With DFT-r2SCAN, we obtain for CoIrSnTi in F-43m a band gap pressure coefficient of 2.5 meV/GPa, a calculated band-gap deformation potential dE_g/d ln V of -0.48 eV, a calculated change in the smallest direct energy gap per unit volumetric strain of -0.25 eV, a logarithmic derivative of the magnetic moment with respect to volume of 0.15 and a bulk modulus of 196 GPa. Calculations on Ga2Mg2SSe4 in P-3m1 with r2SCAN+rVV10 yield a 11 component of the elastic stiffness tensor in Voigt notation of 103 GPa, a 12 component of the elastic stiffness tensor in Voigt notation of 37.7 GPa, a 13 component of the elastic stiffness tensor in Voigt notation of 14.6 GPa, a 33 component of the elastic stiffness tensor in Voigt notation of 56.7 GPa, a 44 component of the elastic stiffness tensor in Voigt notation of 14.3 GPa and a 14 component of the elastic stiffness tensor in Voigt notation of 2.3 GPa.